{"compound": "Co3PdNi4", "space_group": "C2/m", "system": "+2% biaxial strain in the (100) plane", "method": "MGGAC", "remark": "doubtful: the run may have ended in a false, metastable or unconverged electronic or spin state", "near-Fermi-level density of states (DOS, window half-width ≈ 0.2 eV) [states/eV per atom]": 1.004, "degree of spin polarisation around EF [%]": -73.20, "largest local spin magnetic moment μ_spin [μB]": 2.083}
{"compound": "rhombohedral TiNb3W3Al", "space_group": "No. 146", "system": "+0.75% [11-20] uniaxial strain", "method": "r²SCAN", "near-Fermi-level density of states (DOS, window half-width ≈ 0.2 eV) [states/eV per atom]": 0.554, "E_strain [meV/atom]": 0.773, "applied uniaxial stress (σ > 0 for tension) [GPa]": 1.929}
{"compound": "L12 TiIr3", "system": "at 4 GPa", "method": "HISS", "near-Fermi-level density of states (DOS, window half-width ≈ 0.2 eV) [states/eV per atom]": 0.405, "⟨vF⟩ [10⁵ m/s]": 6.284}
{"compound": "tetragonal BaPd3Ge", "space_group": "No. 107", "method": "r²SCAN", "near-Fermi-level density of states (DOS, window half-width ≈ 0.2 eV) [states/eV per atom]": 0.303}
{"compound": "MnV", "space_group": "Pm-3m", "method": "r²SCAN", "near-Fermi-level density of states (DOS, window half-width ≈ 0.2 eV) [states/eV per atom]": 0.264, "⟨vF⟩ [10⁵ m/s]": 5.909, "G_Hill [GPa]": 136.1, "VRH Young's modulus [GPa]": 347.7, "elastic stiffness constant C11 [GPa]": 536.3, "elastic stiffness constant C12 [GPa]": 122.8}
{"compound": "cubic ZrAu3S4", "space_group": "No. 215", "method": "LDA", "near-Fermi-level density of states (DOS, window half-width ≈ 0.2 eV) [states/eV per atom]": 0.838}
{"compound": "tetragonal Ba2CaReO6", "method": "r²SCAN", "near-Fermi-level density of states (DOS, window half-width ≈ 0.2 eV) [states/eV per atom]": 0.499}
{"compound": "corundum-type V2O3", "space_group": "No. 167", "system": "-1% isotropic strain within the (11-20) plane", "method": "MS-B86bl", "near-Fermi-level density of states (DOS, window half-width ≈ 0.2 eV) [states/eV per atom]": 0.371, "degree of spin polarisation around EF [%]": 100, "largest local spin magnetic moment μ_spin [μB]": 1.915, "experiment": "unstrained V2O3 (R-3c): ordered moment 1.2 μB (for V)"}
{"compound": "orthorhombic Nb3GaN", "space_group": "No. 63", "method": "HSEsol", "near-Fermi-level density of states (DOS, window half-width ≈ 0.2 eV) [states/eV per atom]": 0.389}
{"compound": "tetragonal ScNb4Fe5", "space_group": "No. 123", "method": "WC", "near-Fermi-level density of states (DOS, window half-width ≈ 0.2 eV) [states/eV per atom]": 0.825, "degree of spin polarisation around EF [%]": 63.49, "largest local spin magnetic moment μ_spin [μB]": 1.179}
{"compound": "Au5Zn4Si", "space_group": "P4/mmm", "method": "LAK", "near-Fermi-level density of states (DOS, window half-width ≈ 0.2 eV) [states/eV per atom]": 0.249}
{"compound": "tetragonal In2Cu2BiSb", "space_group": "No. 115", "system": "at 1 GPa", "method": "MS-B86bl", "remark": "doubtful: the k-mesh, or the interpolation on it, may be too coarse", "near-Fermi-level density of states (DOS, window half-width ≈ 0.2 eV) [states/eV per atom]": 0.498}
{"compound": "cubic CdRhTe", "space_group": "No. 216", "method": "HSE06", "near-Fermi-level density of states (DOS, window half-width ≈ 0.2 eV) [states/eV per atom]": 0.419, "⟨vF⟩ [10⁵ m/s]": 7.451}
{"compound": "tetragonal Fe2AgAl3", "space_group": "No. 123", "method": "HSE06", "near-Fermi-level density of states (DOS, window half-width ≈ 0.2 eV) [states/eV per atom]": 0.277, "degree of spin polarisation around EF [%]": -45.68, "largest local spin magnetic moment μ_spin [μB]": 0.615}
{"compound": "tetragonal BaLaTi2C5", "space_group": "No. 123", "method": "SCAN", "near-Fermi-level density of states (DOS, window half-width ≈ 0.2 eV) [states/eV per atom]": 0.425}
{"compound": "rhombohedral TiW6Al", "space_group": "No. 166", "method": "r²SCAN", "near-Fermi-level density of states (DOS, window half-width ≈ 0.2 eV) [states/eV per atom]": 0.713, "G_Hill [GPa]": 94.58, "VRH Young's modulus [GPa]": 253.0, "elastic stiffness constant C11 [GPa]": 404.9, "elastic stiffness constant C12 [GPa]": 202.9, "elastic stiffness constant C13 [GPa]": 171.6}